Calculated properties

Ba1 Mn1 P2 V1 (space group No. 119) by rVV10 (remark: doubtful) → lowest optical phonon at the zone centre (negative if imaginary) 93.07 cm⁻¹
Au1 Ga4 Sb1 (space group No. 166) by HSE06 → lowest optical phonon at the zone centre (negative if imaginary) 23.55 cm⁻¹
Pb3ZnS3Se (space group R3m) by PET-OMAD-S (machine-learned potential) → lowest optical phonon at the zone centre (negative if imaginary) 40.24 cm⁻¹
Au3 Fr1 K2 Sb2 (space group No. 166) by PET-MAD-S 1.6 (machine-learned potential) → lowest optical phonon at the zone centre (negative if imaginary) 33.54 cm⁻¹
C1 K1 N1 Te1 (space group No. 57) by PBEsol (remark: doubtful) → lowest optical phonon at the zone centre (negative if imaginary) 33.85 cm⁻¹
I2 Se1 Sr2 (space group No. 166) by LDA → lowest optical phonon at the zone centre (negative if imaginary) 50.20 cm⁻¹
Ag1 Al1 Mg2 Se4 (space group No. 121) by PBEsol → lowest optical phonon at the zone centre (negative if imaginary) 42.75 cm⁻¹, mean electronic relative permittivity 5.820, long-wavelength refractive index (mean over directions) 2.413
O6 Sb1 Sc1 Y2 (space group No. 146) by MACE-MPA-0 (machine-learned potential) → lowest optical phonon at the zone centre (negative if imaginary) 49.09 cm⁻¹